{"formula": "In4NAs3", "sg": "P3m1", "case": "on the lattice of In4NP3", "xc": "r2SCAN meta-GGA", "C33 [GPa]": 163.9, "C44 [GPa]": 19.12, "Hill-averaged Poisson ratio": 0.385, "polycrystalline longitudinal sound velocity [km/s]": 4.457, "polycrystalline transverse sound velocity [km/s]": 1.930, "elastic Debye temperature θ_D [K]": 228.0}
{"formula": "W₅Zr₄Ta", "sg": "P4/mmm, no. 123", "xc": "HSE06 hybrid DFT", "incompressibility [GPa]": 182}
{"formula": "FeNa₃As₂", "sg": "Ibam, no. 72", "xc": "DFT (PBE)", "largest single-site spin moment (m_max) [μ_B]": 2.850}
{"formula": "Al3MoC4", "sg": "R-3m", "xc": "DFT (PBEsol)", "C33 [GPa]": 428.3, "C44 [GPa]": 113.3, "Hill-averaged Poisson ratio": 0.289, "polycrystalline longitudinal sound velocity [km/s]": 8.887, "polycrystalline transverse sound velocity [km/s]": 4.843, "elastic Debye temperature θ_D [K]": 754.5}
{"formula": "Pd₄Ni₄PtFeMn₂", "sg": "P1, no. 1", "xc": "r2SCAN meta-GGA", "net magnetic moment μ [μB per atom]": 1.3}
{"formula": "Cd₈Mg₂S₆TeSe₃", "sg": "Pm, no. 6", "case": "at 2 GPa", "xc": "HSE06 hybrid DFT", "calculated band gap [eV]": 1.8}
{"formula": "CdClI", "sg": "P21/m", "case": "+3.6% uniaxial strain along [001]", "xc": "rev-vdW-DF2", "V/N [A^3/atom]": 32}
{"formula": "Ta2SnSe4", "sg": "Imm2", "case": "+3.6% biaxial strain in the (100) plane", "xc": "DFT (PBEsol)", "V/N [A^3/atom]": 24}
{"formula": "CuIrO₄", "sg": "Cmmm, no. 65", "xc": "HSE06 hybrid DFT", "remark": "doubtful: the run may have ended in a false, metastable or unconverged electronic or spin state", "average DOS within approximately ±0.2 eV of the Fermi level [states/eV per atom]": 0.170, "spin polarization P close to the Fermi level [%]": 7.57, "largest single-site spin moment (m_max) [μ_B]": 0.818}
{"formula": "In₂CuNaSe₂Te₂", "sg": "C2, no. 5", "xc": "PET-OMAD-S+D3(BJ) (machine-learned potential)", "wavenumber of the lowest-lying optical phonon at the Brillouin zone centre (negative if imaginary) [cm⁻¹]": 10.44}
{"formula": "ZnAg₂SiO₄", "sg": "Pc, no. 7", "xc": "DFT (PBEsol)", "remark": "doubtful", "hole conductivity effective mass (directional harmonic mean) [m0]": 3.270}
{"formula": "wolframite-type WMgO₄", "sg": "P2/c, no. 13", "case": "+0.75% uniaxial strain along [100]", "xc": "PBE0@PBE", "calculated band gap [eV]": 5.8, "expt.": "unstrained WMgO4 (wolframite, P2/c): band gap 4.06 eV (direct, optical absorption)"}
{"formula": "RhLiCs₂F₆", "sg": "P3̄m1, no. 164", "case": "+2% uniaxial strain along [11-20]", "xc": "EV93", "remark": "doubtful", "conduction-band effective mass [m0]": 7.42}
{"formula": "MgCl2", "case": "sheet, +0.5% biaxial strain in its plane", "xc": "WC", "remark": "doubtful: the differences between the cells may be largely numerical noise or rounding", "conduction-band effective mass [m0]": 0.38}
{"formula": "NbCs₃Se₂Te₂", "sg": "Fmm2, no. 42", "xc": "DFT (PBEsol)", "heat of formation [eV/atom]": -1.0}
{"formula": "CaAl2SiO6", "sg": "Cc", "xc": "SCAN", "calculated band gap [eV]": 5.5}
{"formula": "Ge₄Si₇C", "sg": "P3m1, no. 156", "case": "-0.75% biaxial strain in the (0001) plane", "xc": "r2SCAN meta-GGA", "unit-cell edge length a [Å]": 3.761, "c-axis lattice parameter [Å]": 18.71, "calculated density [g/cm3]": 3.616, "⟨d_NN⟩ [Å]": 2.274, "distance from carbon to the closest atom in its first coordination shell [Å]": 2.017, "longest C bond length in the first coordination shell [Å]": 2.238}
{"formula": "BiSrCsBr₆", "sg": "P3̄1c, no. 163", "case": "on the lattice of CsCaBiBr6", "xc": "DFT (PBEsol)", "conduction-band effective mass [m0]": 1.81}
{"formula": "C₃ClN", "sg": "P2₁/m, no. 11", "xc": "r²SCAN+D3(BJ)", "heat of formation [eV/atom]": 0.6}
{"formula": "Co₇Ni₂", "sg": "Immm, no. 71", "xc": "PET-OMat-S (machine-learned potential)", "wavenumber of the lowest-lying optical phonon at the Brillouin zone centre (negative if imaginary) [cm⁻¹]": 70.20}
{"formula": "C₁₁H₂₄Cl₆Al₂Te₂", "sg": "P1̄, no. 2", "xc": "r²SCAN+D3(BJ)", "hole conductivity effective mass (directional harmonic mean) [m0]": 7.556}
{"formula": "Ta₂Nb₄As₃Bi₃", "sg": "Cm, no. 8", "xc": "HSE06 hybrid DFT", "average DOS within approximately ±0.4 eV of the Fermi level [states/eV per atom]": 0.289}
{"formula": "AlAu₂Pd₃", "sg": "Cmmm, no. 65", "xc": "PET-OMat-S (machine-learned potential)", "heat of formation [eV/atom]": -0.5}
{"formula": "AlCu₅Pt", "sg": "R3m, no. 160", "xc": "r2SCAN meta-GGA", "heat of formation [eV/atom]": -0.1}
{"formula": "D019 SnV₃", "xc": "r2SCAN meta-GGA", "average DOS within approximately ±0.2 eV of the Fermi level [states/eV per atom]": 1.160}
{"formula": "Na₃K₂Br₅", "sg": "C2/m, no. 12", "xc": "mTASK", "conduction-band effective mass [m0]": 0.45}
{"formula": "CTe₂", "sg": "Pbcn, no. 60", "xc": "RS-DDH", "calculated band gap [eV]": 1.9}
{"formula": "Nb₂Na₂Se₃O", "sg": "P3m1, no. 156", "xc": "MACE-MPA-0 (machine-learned potential)", "incompressibility [GPa]": 73}
{"formula": "CoTiGe", "sg": "P6₃mc, no. 186", "xc": "HSE06 hybrid DFT", "remark": "without LO-TO splitting", "highest optical phonon frequency at Γ [cm⁻¹]": 287}
{"formula": "ZrPt3Ge2Si2", "sg": "Pm", "case": "on the lattice of ZrNi3Ge2Si2", "xc": "r2SCAN meta-GGA", "average DOS within approximately ±0.2 eV of the Fermi level [states/eV per atom]": 0.377}
{"formula": "Ag₆La₂Ca", "sg": "P6/mmm, no. 191", "case": "-0.8% uniaxial strain along [11-20]", "xc": "PET-OMat-S (machine-learned potential)", "V/N [A^3/atom]": 25}
{"formula": "CoVGe₂", "sg": "P4/nmm, no. 129", "case": "+0.5% biaxial strain in the (001) plane", "xc": "HSE06 hybrid DFT", "V/N [A^3/atom]": 13}